First-principles data

Hf2TiB6 in R-3m | PBEsol | ΔH_f: -1.08 eV per atom
orthorhombic B1 Ga1 In1 N3 in Imm2, orthorhombic | PET-OMat-S (machine-learned potential) | ΔH_f: -0.14 eV per atom
trigonal Al1 B2 N2 P1 in P3m1, trigonal | LAK | ΔH_f: -0.67 eV per atom
Ti2CGe MAX phase in P63/mmc, hexagonal | vdW-DF-C09 (remark: doubtful: it includes the strain energy of another functional's geometry) | ΔH_f: -0.94 eV per atom
tetragonal niobium tantalum carbide NbTa2C3 in I4/mmm, tetragonal | PBEsol | ΔH_f: -0.67 eV per atom
tetragonal tungsten silicide W2Si3 in I4/mmm, tetragonal | LAK (remark: doubtful: it includes the strain energy of another functional's geometry) | ΔH_f: 0.05 eV per atom
cubic ordered Cd0.25Zn0.75O in P-43m, cubic | PBEsol | ΔH_f: -1.33 eV per atom
tetragonal ruthenium disulfide in P42/mnm, tetragonal | MACE-MPA-0 (machine-learned potential) | ΔH_f: -0.26 eV per atom [observed: RuS2 (Pa-3): formation enthalpy -206 kJ/mol, or -0.7117 eV/atom (298 K)]